compound  case  functional  remark  transition-state level, with the zero of energy at the separated reactants [eV]
product state of O-H* + MoCp2H2 → O-MoH(C$_5$H$_5$)$_2$* + H$_2$ on a-HfO$_2$ at 6.7 OH nm⁻²  reaction MoH(C5H5)2* + H2 → MoH2(C5H5)2* + H* (with that H on an atom that held the fragment), slab cell with a surface area of 1.19 nm²  ωB97M-V//r²SCAN+rVV10  not checked against measurements; one patch of a glass that a learned potential made; the saddle may be that of another motion  1.02